At the HISS level, the Sn–F complex (Sn_Ga–F_i) in InGaZnO4 [P2/m] (ordered-cation model, N↑ − N↓ equivalent to 1 μB at q = +1 and 0 μB at q = 0) (remark: this method missed its lab check) shows a trap level Et − Ev (1+/0) of 1.12 eV and a trap depth Ec − Et (1+/0) of 2.93 eV.